Simulation summary

A sheet of magnesium aluminum selenide MgAl₂Se₄ in No. 166 (2 layers thick) was studied in HSE03+SOC, where its electron effective mass m* equals 0.17 mₑ.

A sheet of SnWMoS6 in Cm (2 layers) was studied in rev-vdW-DF2, where its electron effective mass m* equals 1.51 mₑ.

Within r²SCAN, the yttrium aluminum nitride YAl₃N₄ in No. 221 is found to have an electron effective mass m* of 0.34 mₑ.

Within HISS+SOC, BaHfSe3 in Cmcm is found to have an electron effective mass m* of 0.26 mₑ.

the barium strontium lead telluride Ba₂Sr₂PbTe₅ in No. 38 was studied in PBEsol, where its electron effective mass m* equals 0.18 mₑ.

Sb₂OSTe in No. 12 was studied in rev-vdW-DF2, where its electron effective mass m* equals 0.22 mₑ.

Li₂TlAsSe₂S₂ in No. 42 was studied in PBEsol (remark: doubtful), where its electron effective mass m* equals 0.67 mₑ.

Within PBEsol, AlGa3Ge4O14 in P1 is found to have an electron effective mass m* of 0.32 mₑ.

Hg4SrZn3O8 in R-3m was studied in PBEsol, where its electron effective mass m* equals 0.38 mₑ.

CsRbSb2S4 in C2 was studied in HSEsol, where its electron effective mass m* equals 0.64 mₑ.

Within r²SCAN, ordered Cd₀.₇₅Hg₀.₂₅Se in No. 38 is found to have an electron effective mass m* of 0.05 mₑ.

ordered GaTe₀.₅Se₀.₅ in No. 12 was studied in MS0 (remark: doubtful), where its electron effective mass m* equals 0.31 mₑ.

Within r²SCAN, the potassium manganese hydride K₂MnH₆ in No. 225 is found to have an electron effective mass m* of 2.30 mₑ.

Within r2SCAN+D3(BJ), the calcium scandium copper selenide CaScCuSe₃ in No. 11 is found to have an electron effective mass m* of 0.50 mₑ.

Within HSE06+D3(BJ), ordered InSe₀.₂₅S₁.₇₅ in No. 8 is found to have an electron effective mass m* of 0.24 mₑ.

NaICl2 in P63/mmc was studied in r²SCAN, where its electron effective mass m* equals 0.61 mₑ.

Ca2SCl2 in R-3m was studied in LDA, where its electron effective mass m* equals 0.82 mₑ.

Within TASK, ordered HfSn₀.₅Si₀.₅O₄ in No. 44 is found to have an electron effective mass m* of 0.48 mₑ.

Within HSE06, Pb₂ClF₅ in No. 107 is found to have an electron effective mass m* of 0.52 mₑ.

A sheet of HfMo2O8 in P-3m1 (2 layers) was studied in LDA, where its electron effective mass m* equals 0.66 mₑ.

Within LDA, ordered Mg₀.₅Zn₁.₅AgF₅ in No. 8 is found to have an electron effective mass m* of 0.46 mₑ.

Within HSE06, the bismuth indium sulfide BiIn₃S₆ in No. 11 is found to have an electron effective mass m* of 0.47 mₑ.

Within r²SCAN, intermetallic Ti₂RuPtBi₂ in No. 122 (remark: doubtful) is found to have an electron effective mass m* of 0.71 mₑ.

Within PBEsol, CuCd₂GaTeS₃ in No. 8 is found to have an electron effective mass m* of 0.08 mₑ.